formula & theory & remark & result \\
\hline
individual Mn atom on the (211) surface of Mo & r2SCAN+rVV10 & this method missed its lab check on barriers; the slab's magnetism may be an artefact & minimum activation energy for surface diffusion by hopping 0.329 eV; activation energy for adatom hopping in the second easiest direction 1.438 eV \\
Cu/graphene (single adatom) at 1.5% biaxial tension & rev-vdW-DF2 & the same calculation in r2SCAN+rVV10 missed its lab check on barriers & minimum activation energy for surface diffusion by hopping 0.005 eV \\
a single Au adatom on Cu(100) under 1.5% of biaxial compression & RPBE & not checked against measurements & minimum activation energy for surface diffusion by hopping 0.440 eV; energy barrier for the exchange mechanism with a surface atom 0.931 eV \\
a single Al adatom on Ta(110) under 1.5% of biaxial compression & r2SCAN+rVV10 & not checked against measurements & minimum activation energy for surface diffusion by hopping 0.310 eV \\
individual B atom on the (0001) surface of Ti & PBEsol & the same calculation in r2SCAN+rVV10 missed its lab check on barriers; the adatom is metastable, as it's lower once it enters or rearranges the surface; the program warned about an electronic state & minimum activation energy for surface diffusion by hopping 0.181 eV \\
a single O adatom on bare InAs(110) & PBEsol & the same calculation in r2SCAN+rVV10 missed its lab check on barriers; the saddle lies beneath the surface & minimum activation energy for surface diffusion by hopping 1.456 eV; activation energy for adatom hopping in the second easiest direction 1.569 eV \\
a single H adatom on Nb(100) & PBEsol & the same calculation in r2SCAN+rVV10 missed its lab check on barriers & minimum activation energy for surface diffusion by hopping 0.207 eV \\
individual Zn atom on the (100) surface of W & r2SCAN+rVV10 & this method missed its lab check on barriers; the slab's magnetism may be an artefact & minimum activation energy for surface diffusion by hopping 0.793 eV; activation energy for adatom hopping in the second easiest direction 0.902 eV \\
single adsorbed platinum atom on (0001)-oriented cobalt strained 1.5% in biaxial tension & RPBE & not checked against measurements & minimum activation energy for surface diffusion by hopping 0.159 eV \\
individual C atom on the (110) surface of V & PBEsol & the same calculation in r2SCAN+rVV10 missed its lab check on barriers; it may sink or react before it hops & minimum activation energy for surface diffusion by hopping 1.045 eV \\
individual Zr atom on the (100) surface of Pt & PBEsol & the same calculation in r2SCAN+rVV10 missed its lab check on barriers & minimum activation energy for surface diffusion by hopping 1.423 eV; energy barrier for the exchange mechanism with a surface atom 0.697 eV \\
a single Mn adatom on monolayer MoTe2 & r2SCAN+rVV10 in VASP & this method missed its lab check on barriers & minimum activation energy for surface diffusion by hopping 0.240 eV \\
a single Mg adatom on bare wurtzite ZnO(10-10) & PBEsol & the same calculation in r2SCAN+rVV10 missed its lab check on barriers; the adatom is metastable, as it's lower once it enters or rearranges the surface & minimum activation energy for surface diffusion by hopping 0.294 eV; activation energy for adatom hopping in the second easiest direction 1.350 eV \\
a single H adatom on Zn(0001) & PBEsol & the same calculation in r2SCAN+rVV10 missed its lab check on barriers & minimum activation energy for surface diffusion by hopping 0.072 eV \\
individual Pd atom on the (100) surface of Ag & RPBE & the same calculation in r2SCAN+rVV10 missed its lab check on barriers & minimum activation energy for surface diffusion by hopping 0.700 eV; energy barrier for the exchange mechanism with a surface atom 0.490 eV \\
single silver adatom on a bare ZrN(100) surface & r2SCAN+rVV10 & this method missed its lab check on barriers; the program warned about an electronic state & minimum activation energy for surface diffusion by hopping 0.083 eV \\
a single Si adatom on Mg(0001) & RPBE & the same calculation in r2SCAN+rVV10 missed its lab check on barriers & minimum activation energy for surface diffusion by hopping 0.145 eV; energy barrier for the exchange mechanism with a surface atom 0.253 eV \\
a single Au adatom on bare MgO(100) & PBEsol & the same calculation in r2SCAN+rVV10 missed its lab check on barriers & minimum activation energy for surface diffusion by hopping 0.308 eV \\
single W adatom on a coherently strained Rh bilayer on a substrate of Ru(0001) & RPBE & not checked against measurements; the added element's arrangement is assumed & minimum activation energy for surface diffusion by hopping 0.481 eV \\
single cobalt adatom on Al(111) whose surface layer is a quarter Sn & RPBE & not checked against measurements; the search for paths was incomplete; the adatom is metastable, as it's lower once it enters or rearranges the surface; it may sink or react before it hops; a saddle lies slightly off the traced path; functionals disagree on its spin; the added element's arrangement is assumed & minimum activation energy for surface diffusion by hopping 0.676 eV; energy barrier for the exchange mechanism with a surface atom 0.487 eV \\
single sulfur adatom on a bare RuAl(110) surface & RPBE & the same calculation in r2SCAN+rVV10 missed its lab check on barriers & minimum activation energy for surface diffusion by hopping 0.680 eV \\
individual Pb atom on the (100) surface of Au & RPBE & the same calculation in r2SCAN+rVV10 missed its lab check on barriers & minimum activation energy for surface diffusion by hopping 0.507 eV; energy barrier for the exchange mechanism with a surface atom 0.249 eV \\
Zr/β-Mo₂N(001) (single adatom, clean surface) & RPBE & the same calculation in r2SCAN+rVV10 missed its lab check on barriers & minimum activation energy for surface diffusion by hopping 0.646 eV \\
single Sn adatom on bare CoSi2(111), ending in a Si-Co-Si trilayer & r2SCAN+rVV10 & this method missed its lab check on barriers & minimum activation energy for surface diffusion by hopping 0.625 eV \\